Relaxed structures from a DFT study of a Ga vacancy near the interface of SiO2 on the polar faces of Al0.25Ga0.75N

They can include metastable forms and reference structures, such as a clean host or a free molecule. Learned potentials proposed many of the starting structures, and made any amorphous part.

A periodic cell (Al20Ga58H6N75O73Si33, charge +2, net moment 1 μB), relaxed in r2SCAN:
265
Lattice="11.4786 0 0 -0.4415 11.4701 0 0.8757 -0.6175 24.9292" pbc="T T T"
N 2.318 8.767 0.43
N 8.478 7.118 0.462
N 4.607 11.024 0.592
N 9.399 4.111 0.677
N 6.228 4.836 0.738
N 3.295 5.653 0.695
N 0.164 6.376 0.673
N 5.417 7.872 0.668
N 1.88 0.376 0.872
N 7.22 1.855 0.87
N 1.036 3.326 0.863
N 10.754 9.5 0.898
N 7.756 10.274 0.855
N 10.383 1.109 0.96
N 4.125 2.62 0.97
Ga 10.273 7.605 1.139
Ga 8.014 5.349 1.225
Ga 1.929 6.969 1.235
Ga 4.105 9.247 1.2
Al 1.097 10.02 1.193
Ga 6.767 0.042 1.345
Ga 11.156 4.634 1.312
Ga 7.202 8.457 1.278
Ga 3.726 0.784 1.35
Ga 9.001 2.358 1.397
Ga 2.792 3.921 1.413
Al 5.011 6.121 1.358
Al 9.455 10.838 1.371
Al 0.61 1.597 1.495
Ga 5.897 3.118 1.493
N 8.027 5.406 3.23
N 1.971 6.952 3.216
N 10.269 7.636 3.181
N 7.166 8.444 3.24
N 4.121 9.188 3.191
N 1.125 9.914 3.18
N 6.77 0.052 3.305
N 11.173 4.628 3.271
N 5.004 6.179 3.265
N 9.454 10.748 3.318
N 3.668 0.781 3.357
N 0.649 1.56 3.381
N 8.967 2.366 3.351
N 5.888 3.156 3.415
N 2.808 3.946 3.354
Ga 10.8 9.429 3.413
Ga 0.193 6.419 3.82
Ga 10.322 1.103 3.911
Ga 1.045 3.388 3.938
Ga 9.39 4.178 3.902
Al 6.304 4.933 3.902
Al 3.264 5.703 3.898
Ga 8.495 7.177 3.855
Al 5.422 7.95 3.852
Al 2.419 8.681 3.912
Ga 7.646 10.229 3.886
Ga 4.565 10.966 3.916
Ga 1.912 0.195 3.973
Ga 7.197 1.84 3.962
Ga 4.1 2.597 3.956
N 2.557 8.594 5.732
N 6.316 4.946 5.802
N 3.241 5.688 5.8
N 0.204 6.427 5.807
N 8.539 7.251 5.819
N 5.482 8.006 5.764
N 10.31 1.152 5.853
N 7.185 1.829 5.902
N 4.076 2.572 5.899
N 1.003 3.414 5.874
N 9.445 4.227 5.859
N 7.638 10.304 5.86
N 4.603 10.986 5.88
N 1.829 0.152 6.08
Al 11.199 4.659 6.446
Al 1.977 6.996 6.375
Al 4.144 9.213 6.401
Al 6.733 0.092 6.489
Ga 3.708 0.766 6.546
Ga 0.576 1.657 6.535
Ga 8.941 2.448 6.46
Ga 5.867 3.163 6.488
Ga 2.792 3.933 6.468
Ga 8.044 5.432 6.511
Ga 5.003 6.243 6.48
Ga 10.264 7.435 6.53
Ga 7.183 8.501 6.51
Ga 9.246 11.01 6.556
N 0.727 10.526 6.752
N 1.04 10.317 8.157
N 11.18 4.717 8.324
N 1.923 7 8.282
N 4.201 9.274 8.327
N 6.768 0.136 8.38
N 8.973 2.424 8.373
N 5.872 3.261 8.437
N 2.81 3.954 8.4
N 10.3 7.835 8.366
N 9.424 10.824 8.399
N 3.701 0.935 8.469
N 0.633 1.658 8.451
N 8.043 5.487 8.455
N 5.066 6.275 8.475
N 7.141 8.513 8.461
Ga 2.376 8.835 8.733
Ga 0.149 6.499 8.942
Ga 10.307 1.179 9.027
Ga 7.202 1.944 9.043
Al 4.131 2.73 8.966
Ga 9.418 4.207 9.031
Ga 3.281 5.73 9.02
Ga 10.792 9.616 9.026
Ga 7.632 10.307 9.042
Al 1.982 0.506 9.077
Ga 1.037 3.465 9.072
Al 6.319 4.987 9.135
Ga 8.501 7.279 9.121
Al 5.41 8.035 9.139
Ga 4.569 11.067 9.05
N 2.333 8.804 10.692
N 4.083 2.796 10.793
N 0.154 6.553 10.848
N 10.295 1.166 10.904
N 9.437 4.149 10.93
N 7.697 10.333 10.936
N 1.996 0.455 10.997
N 7.253 1.963 10.986
N 0.991 3.369 11.004
N 3.193 5.801 10.997
N 8.543 7.292 11.041
N 10.844 9.643 11.004
N 4.535 11.074 11.024
N 6.316 4.981 11.088
Al 1.881 7.06 11.112
N 5.331 8.121 11.121
Ga 6.793 0.161 11.547
Ga 11.197 4.734 11.538
Ga 3.828 1.071 11.552
Al 0.55 1.594 11.589
Al 9.015 2.42 11.587
Ga 5.818 3.136 11.599
Al 3.919 9.378 11.599
Ga 1.188 10.113 11.572
Ga 9.436 10.876 11.575
Ga 2.748 3.972 11.671
Ga 8.157 5.451 11.669
Ga 10.34 7.801 11.728
Ga 7.203 8.58 11.693
Ga 4.966 6.261 11.805
O 5.045 1.978 13.022
O 2.614 9.71 13.042
O 11.711 0.951 13.181
H 2.813 3.884 13.185
H 10.546 7.981 13.236
O 6.96 -0.013 13.307
O 9.317 2.155 13.264
O 11.38 5.227 13.258
O 8.689 5.274 13.371
O 7.508 8.939 13.454
O 4.977 6.045 13.618
O 9.087 11.049 13.729
Si 10.298 1.098 13.978
Si 7.486 10.429 14.057
Si 10.076 5.275 14.196
Si 5.182 2.292 14.644
O 3.273 7.719 14.577
O 6.363 3.432 14.732
Si 2.972 9.292 14.652
O 4.34 10.115 14.829
Si 4.126 6.379 14.956
O 3.705 2.74 15.118
O 10.156 4.024 15.204
O 2.985 5.254 15.247
O 10.073 6.593 15.164
O 10.625 1.477 15.506
O 5.595 1.042 15.564
O 6.874 10.475 15.563
O 1.139 3.263 15.677
Si 2.674 3.769 15.825
O 1.87 9.558 15.799
Si 5.324 10.932 15.834
O 7.732 5.614 15.861
Si 11.056 2.981 16.019
Si 7.099 4.1 16.036
O 5.024 6.625 16.319
Si 8.918 6.694 16.279
O 8.609 8.291 16.508
O 10.913 9.654 16.63
O 8.113 3.036 16.709
O 5.888 4.299 17.101
Si 0.956 9.391 17.154
Si 9.464 9.405 17.338
O 4.803 10.559 17.308
O 2.964 3.778 17.391
O 10.593 3.09 17.576
Si 5.557 5.79 17.645
O 8.621 10.769 17.6
O 9.437 6.195 17.73
O 1.069 7.925 17.884
Si 9.03 2.987 18.06
O 1.419 10.521 18.247
O 6.888 6.302 18.467
Si 3.112 4.611 18.747
O 4.358 5.652 18.709
O 9.864 8.921 18.839
Si 5.336 -0.461 18.864
Si 8.449 0.048 18.924
O 8.832 1.606 18.852
Si 8.393 5.796 18.907
O 1.801 5.533 18.975
O 6.874 -0.098 19.096
O 4.472 0.899 19.093
O 8.534 4.183 19.051
Si 1.36 7.063 19.255
Si 1.665 -0.374 19.768
O 3.387 3.438 19.815
O 4.417 9.733 19.766
O 2.086 1.176 19.963
O 2.575 7.813 20.013
Si 3.57 1.854 20.063
O 11.546 6.909 20.246
Si 9.925 9.852 20.174
O 8.629 10.799 20.243
O 11.17 10.873 20.2
O 8.866 6.514 20.274
Si 3.245 9.11 20.698
O 2.124 10.27 20.834
Si 10.157 7.138 21.026
O 10.001 8.729 21.324
O 4.326 1.87 21.495
O 5.801 -0.282 22.053
O 3.634 8.663 22.228
O 10.097 6.437 22.532
Si 5.239 1.123 22.568
O 5.362 4.152 23.195
O 1.563 7.255 23.234
O 6.132 8.607 23.175
O 11.474 4.217 23.267
O 2.756 4.627 23.323
O 6.427 1.884 23.386
O 10.176 1.854 23.399
O 8.776 4.068 23.383
O 7.382 6.209 23.366
O 1.547 0.82 23.491
O 4.658 6.566 23.52
Si 2.715 8.318 23.527
Ga 6.013 10.352 23.498
Ga 1.198 5.506 23.626
Si 8.94 6.687 23.635
O 8.718 8.279 23.58
O 7.768 10.869 23.563
O 4.132 0.585 23.716
Ga 7.013 3.66 23.703
O 10.353 10.287 23.746
Si 10.201 3.41 23.781
Si 4.205 5.019 23.814
Si 6.134 7.189 23.814
O 1.988 9.788 23.752
Ga 11.288 0.556 23.881
Si 2.721 -0.105 24.028
Si 8.846 9.803 24.006
H 8.056 1.213 24.772
H 1.94 2.668 24.766
H 11.564 9.006 24.804
H 5.1 2.01 24.883

A periodic cell (Al20Ga58H6N75O73Si33, charge -1, net moment 2 μB), relaxed in r2SCAN:
265
Lattice="11.4786 0 0 -0.4415 11.4701 0 0.8757 -0.6175 24.9292" pbc="T T T"
N 2.269 8.831 0.414
N 8.465 7.173 0.47
N 4.594 11.054 0.554
N 9.372 4.152 0.654
N 6.213 4.89 0.725
N 3.268 5.709 0.69
N 0.129 6.436 0.665
N 5.397 7.923 0.655
N 1.84 0.403 0.84
N 7.193 1.899 0.842
N 1.005 3.389 0.82
N 10.724 9.557 0.809
N 7.751 10.316 0.803
N 10.342 1.133 0.896
N 4.102 2.696 0.936
Ga 8.002 5.402 1.237
Ga 1.889 7.022 1.242
Ga 10.264 7.703 1.202
Ga 4.066 9.291 1.196
Ga 6.761 0.079 1.326
Ga 3.713 0.844 1.277
Ga 11.124 4.693 1.315
Ga 7.188 8.509 1.288
Al 1.022 10.054 1.253
Al 0.561 1.653 1.432
Ga 8.98 2.389 1.382
Ga 2.754 3.973 1.413
Al 4.988 6.17 1.359
Al 9.452 10.852 1.397
Ga 5.88 3.166 1.484
N 3.694 0.85 3.248
N 8.001 5.449 3.219
N 1.937 7.006 3.208
N 10.244 7.715 3.171
N 7.128 8.486 3.23
N 4.08 9.229 3.175
N 1.072 9.975 3.166
N 6.743 0.091 3.271
N 0.593 1.643 3.29
N 8.939 2.409 3.321
N 2.774 3.998 3.34
N 11.137 4.686 3.256
N 4.973 6.22 3.255
N 9.411 10.801 3.265
N 5.875 3.207 3.392
Ga 1.914 0.302 3.831
Ga 0.14 6.482 3.847
Ga 10.765 9.503 3.803
Ga 10.291 1.127 3.898
Ga 7.176 1.875 3.948
Ga 4.085 2.649 3.928
Ga 0.999 3.434 3.929
Ga 9.36 4.213 3.906
Al 6.283 4.979 3.906
Al 3.225 5.755 3.898
Ga 8.485 7.224 3.868
Al 5.386 7.993 3.853
Al 2.357 8.752 3.894
Ga 7.63 10.276 3.889
Ga 4.539 11.015 3.892
N 1.95 0.548 5.737
N 2.486 8.638 5.724
N 10.518 9.458 5.702
N 10.274 1.135 5.829
N 6.288 4.978 5.798
N 3.201 5.737 5.795
N 0.16 6.448 5.815
N 8.487 7.24 5.816
N 5.409 8.031 5.759
N 7.578 10.321 5.841
N 7.156 1.847 5.882
N 4.086 2.65 5.864
N 0.958 3.459 5.857
N 9.409 4.224 5.851
N 4.573 11.011 5.853
Ga 8.939 2.415 6.444
Ga 2.752 3.961 6.446
Al 11.15 4.712 6.438
Al 1.906 7.021 6.39
Ga 10.279 7.704 6.438
Al 4.082 9.251 6.419
Ga 9.372 10.827 6.432
Al 6.724 0.095 6.464
Ga 3.699 0.831 6.479
Ga 0.547 1.648 6.47
Ga 5.863 3.197 6.477
Ga 8.039 5.465 6.501
Ga 4.968 6.261 6.485
Ga 7.149 8.512 6.477
N 11.145 4.695 8.32
N 1.896 6.975 8.3
N 4.15 9.245 8.341
N 9.371 10.809 8.345
N 6.713 0.126 8.354
N 3.644 0.909 8.414
N 0.596 1.619 8.392
N 8.939 2.404 8.362
N 5.832 3.241 8.43
N 2.781 3.933 8.383
N 10.23 7.76 8.364
N 7.104 8.493 8.439
N 7.996 5.451 8.45
N 5.026 6.258 8.485
N 1.012 10.129 8.842
Al 4.087 2.694 8.943
Ga 0.099 6.492 8.934
Ga 2.348 8.778 8.873
Al 1.918 0.434 9.017
Ga 10.271 1.123 8.974
Ga 7.17 1.918 9.014
Ga 0.997 3.428 9.022
Ga 9.383 4.185 9.011
Ga 3.234 5.71 9.028
Ga 10.677 9.541 8.989
Ga 7.603 10.3 8.983
Ga 4.517 11.046 9.019
Al 6.284 4.964 9.128
Ga 8.476 7.245 9.09
Al 5.387 8.025 9.137
N 4.064 2.736 10.783
N 10.271 1.144 10.878
N 9.404 4.123 10.923
N 0.128 6.524 10.854
N 2.365 8.695 10.898
N 7.632 10.315 10.894
N 1.947 0.49 10.983
N 7.226 1.924 10.962
N 0.963 3.359 10.959
N 3.172 5.739 11.022
N 8.499 7.24 11.027
N 10.657 9.56 10.996
Ga 1.029 10.082 10.986
N 4.493 11.04 10.993
N 6.29 4.94 11.092
N 5.334 8.087 11.119
Al 1.849 6.986 11.223
Ga 6.738 0.126 11.516
Ga 3.747 0.996 11.478
Ga 11.171 4.713 11.501
Ga 9.371 10.853 11.517
Al 0.524 1.6 11.558
Al 8.983 2.389 11.55
Ga 5.795 3.092 11.582
Ga 2.723 3.906 11.65
Ga 8.133 5.421 11.669
Ga 10.284 7.771 11.729
Ga 7.193 8.552 11.659
Al 3.938 9.345 11.715
Ga 4.953 6.239 11.786
O 5.12 2.01 13.049
O 11.691 1.135 13.198
H 2.772 3.757 13.169
O 11.386 5.149 13.247
H 10.497 7.841 13.241
O 6.904 -0.128 13.282
O 9.222 2.166 13.256
O 3.115 9.647 13.262
O 8.691 5.264 13.387
O 7.588 8.912 13.422
O 4.993 6.082 13.619
O 9.101 11.08 13.653
Si 10.262 1.147 13.939
Si 7.545 10.409 13.998
Si 10.089 5.24 14.186
Si 5.253 2.213 14.666
Si 3.187 9.19 14.813
O 6.411 3.369 14.861
O 3.25 7.587 14.875
Si 4.195 6.287 15.005
O 3.768 2.592 15.199
O 10.2 4.003 15.225
O 3.1 5.107 15.246
O 10.11 6.546 15.187
O 4.591 9.793 15.295
O 5.659 0.923 15.535
O 10.578 1.46 15.498
O 7.105 10.515 15.557
O 1.194 3.174 15.691
Si 2.739 3.654 15.843
O 1.945 9.57 15.822
Si 11.098 2.934 16.005
O 7.819 5.519 15.967
Si 5.561 10.878 15.96
Si 7.184 4.003 16.144
O 5.161 6.466 16.34
Si 8.995 6.637 16.332
O 8.675 8.233 16.593
O 10.937 9.684 16.698
O 8.209 2.932 16.8
Si 1.013 9.414 17.149
O 6.02 4.188 17.265
O 3.012 3.73 17.419
Si 9.496 9.379 17.417
O 5.264 10.682 17.519
O 10.702 3.056 17.585
Si 5.672 5.707 17.705
O 9.546 6.151 17.78
O 8.586 10.69 17.766
O 1.1 7.956 17.916
Si 9.164 2.931 18.123
O 1.503 10.553 18.225
O 6.991 6.245 18.54
Si 3.176 4.608 18.743
O 4.441 5.626 18.738
O 1.885 5.562 18.933
O 9.94 8.884 18.904
O 9.042 1.563 18.955
Si 8.507 5.751 18.959
Si 5.525 -0.393 19.058
Si 8.556 0.038 19.113
O 8.667 4.138 19.105
O 4.557 0.911 19.181
Si 1.435 7.079 19.263
O 7.003 0.056 19.488
Si 1.76 -0.353 19.742
O 3.431 3.463 19.844
O 4.551 9.736 19.834
O 2.135 1.208 19.934
O 2.654 7.847 19.999
Si 3.614 1.882 20.098
Si 10.061 9.812 20.237
O 11.278 10.859 20.188
O 8.977 6.485 20.317
O 11.652 6.843 20.282
O 8.772 10.754 20.391
Si 3.334 9.127 20.721
O 2.241 10.317 20.8
Si 10.273 7.097 21.081
O 10.195 8.688 21.368
O 4.319 1.918 21.545
O 5.744 -0.262 22.089
O 3.655 8.662 22.25
Si 5.229 1.157 22.612
O 10.143 6.436 22.591
O 6.158 8.623 23.123
O 5.333 4.164 23.211
O 1.545 7.303 23.201
O 10.167 1.905 23.348
O 8.763 4.095 23.346
O 11.479 4.239 23.254
O 2.739 4.699 23.306
O 6.44 1.922 23.377
O 7.398 6.247 23.368
O 8.179 -0.571 23.527
O 1.526 0.873 23.46
O 4.678 6.59 23.504
O 8.74 8.323 23.518
Si 2.678 8.376 23.532
Ga 5.995 10.354 23.512
Ga 1.169 5.561 23.648
O 1.974 9.858 23.635
O 10.315 10.352 23.59
O 4.106 0.65 23.745
Ga 7.005 3.712 23.715
Si 8.954 6.738 23.66
Ga 11.259 0.593 23.85
Si 10.189 3.45 23.768
Si 4.189 5.063 23.82
Si 6.143 7.224 23.81
Si 2.687 -0.063 24.012
Si 8.842 9.851 23.962
H 8.025 1.257 24.746
H 1.914 2.765 24.724
H 11.547 9.031 24.717
H 5.071 2.135 24.854

A periodic cell (Al20Ga58H6N75O73Si33, charge -2, net moment 1 μB), relaxed in r2SCAN:
265
Lattice="11.4786 0 0 -0.4415 11.4701 0 0.8757 -0.6175 24.9292" pbc="T T T"
N 2.259 8.834 0.407
N 8.457 7.178 0.475
N 9.363 4.152 0.646
N 4.584 11.053 0.554
N 6.207 4.887 0.719
N 3.261 5.706 0.683
N 0.12 6.437 0.66
N 5.391 7.922 0.653
N 1.829 0.399 0.833
N 7.183 1.897 0.837
N 0.995 3.385 0.817
N 10.716 9.559 0.8
N 7.744 10.317 0.796
N 10.332 1.131 0.891
N 4.092 2.691 0.934
Ga 7.995 5.404 1.242
Ga 1.88 7.021 1.245
Ga 10.26 7.71 1.221
Ga 4.056 9.288 1.201
Ga 6.754 0.077 1.333
Ga 3.699 0.838 1.288
Ga 11.115 4.694 1.316
Ga 7.182 8.512 1.298
Al 1.008 10.048 1.275
Al 0.55 1.648 1.436
Ga 8.97 2.388 1.383
Ga 2.744 3.97 1.413
Al 4.98 6.168 1.359
Al 9.447 10.847 1.408
Ga 5.869 3.163 1.484
N 3.677 0.843 3.25
N 7.987 5.444 3.216
N 1.927 6.998 3.202
N 10.236 7.712 3.171
N 7.119 8.482 3.229
N 4.072 9.223 3.17
N 1.061 9.966 3.168
N 6.729 0.087 3.269
N 0.579 1.636 3.289
N 8.923 2.408 3.317
N 2.762 3.99 3.337
N 11.124 4.681 3.251
N 4.962 6.213 3.252
N 9.395 10.803 3.26
N 5.859 3.201 3.389
Ga 1.892 0.282 3.841
Ga 10.273 1.117 3.9
Ga 7.162 1.869 3.949
Ga 4.069 2.639 3.93
Ga 0.984 3.427 3.928
Ga 9.347 4.209 3.906
Al 6.272 4.973 3.908
Al 3.212 5.75 3.9
Ga 0.125 6.483 3.851
Ga 8.483 7.223 3.879
Al 5.379 7.987 3.855
Al 2.345 8.746 3.912
Ga 10.741 9.504 3.9
Ga 7.625 10.273 3.901
Ga 4.525 11.007 3.891
N 1.932 0.551 5.739
N 2.509 8.605 5.72
N 10.244 1.125 5.825
N 9.392 4.212 5.848
N 6.275 4.959 5.797
N 3.192 5.708 5.794
N 0.149 6.44 5.809
N 8.477 7.215 5.817
N 5.418 8.011 5.755
N 10.596 9.497 5.753
N 7.542 10.319 5.841
N 4.554 10.999 5.85
N 7.135 1.839 5.881
N 4.069 2.632 5.867
N 0.939 3.452 5.855
Ga 8.922 2.401 6.437
Ga 2.734 3.943 6.443
Al 11.132 4.714 6.429
Al 1.899 7.013 6.37
Ga 10.283 7.775 6.396
Al 4.081 9.222 6.396
Ga 9.389 10.765 6.391
Al 6.706 0.082 6.457
Ga 3.681 0.81 6.474
Ga 0.514 1.636 6.451
Ga 5.846 3.186 6.476
Ga 8.028 5.462 6.496
Ga 4.957 6.249 6.473
Ga 7.156 8.502 6.461
N 11.126 4.678 8.316
N 1.882 6.947 8.287
N 10.209 7.739 8.346
N 4.145 9.225 8.324
N 9.341 10.8 8.33
N 6.689 0.114 8.353
N 3.625 0.89 8.421
N 0.568 1.609 8.377
N 8.917 2.396 8.358
N 5.812 3.229 8.435
N 2.766 3.912 8.386
N 7.093 8.478 8.432
N 7.978 5.434 8.451
N 5.012 6.238 8.48
Ga 2.332 8.76 8.816
N 0.993 10.107 8.818
Ga 10.243 1.105 8.949
Al 4.073 2.679 8.943
Ga 0.075 6.482 8.906
Ga 10.654 9.525 8.924
Al 1.88 0.411 8.971
Ga 7.153 1.903 9.008
Ga 0.976 3.412 9.011
Ga 9.364 4.173 9.008
Ga 3.221 5.692 9.014
Ga 7.586 10.287 8.965
Ga 4.504 11.015 9.002
Al 6.271 4.952 9.128
Ga 8.466 7.232 9.074
Al 5.38 8.005 9.117
N 4.056 2.705 10.798
N 11.591 6.506 10.834
N 2.349 8.674 10.839
N 1.896 0.459 10.94
N 10.246 1.131 10.862
N 9.389 4.11 10.929
Ga 1 10.044 10.919
N 7.603 10.304 10.886
N 7.213 1.907 10.952
N 0.949 3.34 10.956
N 3.161 5.717 11.021
N 8.482 7.226 11.021
N 10.631 9.541 10.959
N 4.467 11.001 11
N 6.278 4.93 11.102
N 5.325 8.063 11.096
Al 1.835 6.971 11.182
Ga 3.684 0.942 11.354
Ga 6.714 0.116 11.515
Al 0.496 1.579 11.534
Al 8.967 2.372 11.544
Ga 11.161 4.703 11.49
Ga 9.353 10.834 11.472
Ga 5.796 3.082 11.594
Ga 7.178 8.539 11.644
Ga 2.707 3.886 11.652
Ga 8.128 5.415 11.677
Ga 10.271 7.759 11.701
Al 3.914 9.28 11.689
Ga 4.939 6.232 11.782
O 5.241 2.109 13.11
O 11.68 1.104 13.176
H 2.764 3.744 13.174
O 11.399 5.156 13.236
H 10.489 7.835 13.215
O 3.081 9.389 13.247
O 6.891 -0.122 13.284
O 9.222 2.16 13.254
O 8.709 5.291 13.401
O 7.56 8.907 13.412
O 4.968 6.191 13.628
O 9.082 11.073 13.68
Si 10.259 1.132 13.931
Si 7.523 10.402 13.993
Si 10.113 5.258 14.187
Si 5.344 2.319 14.706
Si 3.179 9.221 14.848
O 6.45 3.516 14.917
Si 4.271 6.315 15.073
O 3.836 2.641 15.224
O 10.243 4.02 15.228
O 3.127 5.161 15.246
O 10.156 6.559 15.201
O 3.448 7.687 15.21
O 4.417 10.168 15.203
O 10.616 1.471 15.48
O 7.052 10.478 15.549
O 5.844 1.094 15.632
O 1.246 3.192 15.675
Si 2.784 3.697 15.835
O 1.874 9.573 15.789
Si 11.148 2.94 15.985
O 7.899 5.525 16.041
Si 5.554 10.994 15.957
Si 7.26 4.019 16.218
O 5.288 6.354 16.376
Si 9.059 6.654 16.364
O 8.686 8.24 16.601
O 10.917 9.714 16.718
O 8.295 2.92 16.805
Si 0.995 9.432 17.145
O 3.056 3.778 17.412
O 6.147 4.143 17.403
Si 9.483 9.395 17.431
O 5.257 10.683 17.504
O 10.78 3.042 17.577
Si 5.753 5.665 17.783
O 9.624 6.2 17.819
O 8.566 10.704 17.768
O 1.085 7.981 17.927
Si 9.247 2.925 18.128
O 1.506 10.572 18.211
O 7.06 6.244 18.607
Si 3.204 4.631 18.752
O 4.494 5.62 18.785
O 1.919 5.595 18.922
O 9.918 8.895 18.917
Si 5.529 -0.368 19.042
O 9.105 1.566 18.973
Si 8.588 5.759 18.988
Si 8.563 0.058 19.12
O 8.769 4.146 19.102
O 4.55 0.929 19.157
Si 1.458 7.106 19.265
O 7.004 0.11 19.463
Si 1.759 -0.344 19.732
O 3.416 3.471 19.845
O 4.567 9.769 19.837
O 2.134 1.216 19.929
O 2.693 7.871 19.973
Si 3.613 1.89 20.091
Si 10.059 9.823 20.246
O 11.272 10.874 20.167
O 11.698 6.863 20.31
O 9.04 6.476 20.356
O 8.761 10.756 20.398
Si 3.351 9.149 20.72
O 2.239 10.322 20.784
Si 10.322 7.111 21.118
O 10.228 8.706 21.376
O 4.33 1.918 21.529
O 5.739 -0.265 22.092
O 3.657 8.67 22.245
Si 5.226 1.156 22.611
O 10.178 6.459 22.628
O 6.156 8.623 23.12
O 5.33 4.165 23.204
O 11.476 4.238 23.245
O 1.551 7.302 23.185
O 10.165 1.909 23.334
O 8.758 4.093 23.329
O 2.736 4.706 23.295
O 6.437 1.923 23.37
O 7.406 6.254 23.365
O 8.168 -0.569 23.52
O 1.518 0.874 23.451
O 4.682 6.589 23.496
O 8.738 8.332 23.504
Si 2.674 8.382 23.53
Ga 5.985 10.353 23.522
O 1.97 9.865 23.61
O 10.302 10.363 23.57
O 4.092 0.659 23.733
Ga 7.001 3.714 23.717
Ga 1.163 5.564 23.651
Si 8.958 6.752 23.673
Si 10.184 3.451 23.762
Si 4.185 5.064 23.817
Si 6.144 7.224 23.811
Ga 11.252 0.598 23.855
Si 2.677 -0.062 24.009
Si 8.835 9.858 23.961
H 8.014 1.253 24.742
H 1.902 2.759 24.721
H 11.543 9.029 24.708
H 5.056 2.126 24.852
